Computed values

crystal & case & method & remark & initial-state O 1s binding-energy shift (relative to its element's mean in the defect-free film) [eV] & initial-state O 1s binding-energy shift (relative to the same atom without the defect) [eV] \\
\hline
low-density a-InGaZnO4 model with ρ = 5.24 g·cm⁻³ & O atom (bonded to 1 In, 1 Ga and 1 Zn; 2.85 Å from the defect) at an O vacancy holding two H (charge +2; as one H on metal and a hydroxyl; the missing O was bonded to 2 Ga and 1 Zn; nearest metals Ga at 1.7 Å, Ga at 1.9 Å, In at 4.0 Å, Ga at 4.0 Å and Zn at 4.2 Å) & DFT-r2SCAN & not checked against measurements; a learned potential made the glass; without the cell's charged background, about 0.2 eV higher per unit of positive charge; with the core hole its sign may differ & 0.12 & 0.31 \\